Computed values

Task: estimate the r2SCAN result for monoclinic Zr$_{4}$CS$_{5}$ (space group C2/m).
Answer: elastic constant (C11) 185 GPa, elastic constant (C12) 33.6 GPa, elastic constant (C13) 27.8 GPa, elastic constant (C22) 205 GPa, elastic constant (C23) 47.5 GPa and elastic constant (C33) 138 GPa

Task: estimate the r2SCAN+rVV10 shifted to the HSE06 gap result for γ-SeO$_{2}$.
Answer: refractive index at 589 nm (along a) 2.14, refractive index at 589 nm (along b) 2.11 and refractive index at 589 nm (along c) 1.93
As measured, SeO2 (P42/mbc) has a refractive index of 1.76 (at 589 nm, in the basal plane) and a refractive index of 1.76 (at 589 nm).